First-principles data

compound, space group, functional, mean Bader charge (Co) [e], mean Bader charge (In) [e], mean Bader charge (Ga) [e], mean Bader charge (O) [e]
CoInGaO4, "Imma, no. 74", r2SCAN+U, 1.38, 1.96, 1.93, -1.32